formula  space group  system  theory  remark  electronic DOS in a window of about ±0.4 eV centered on the Fermi energy [states/eV per atom]
ZrNi4Zn  F-43m  -  DFT-PBEsol  -  0.684
AlAsGaN  P3m1, #156  neutral Al antisite on the Ga site, 36-atom supercell  DFT-PBEsol  -  0.111
Nb₂S₃Se  P3m1, #156  neutral Se vacancy (site 2 of 2), 36-atom supercell  r²SCAN+D3(BJ)  doubtful  0.608
NbSi₄TiV₂  Pmm2, #25  -  DFT-PBEsol  -  0.631
CoNiSi₄  C2/m, #12  -  DFT-PBE  -  0.187
CaZn2Sb2  P-3m1  -  DFT (LDA)  -  0.052
dizirconium silicide (Zr₂Si)  I4/mcm, #140  Sc dopant on a Zr site, sublattice concentration 1/16  DFT-PBEsol  -  0.626
3R-niobium disulphide  R3m, #160  Cl dopant on a S site (site 1 of 2), doped with 7.14% chlorine  DFT-PBE  doubtful  0.627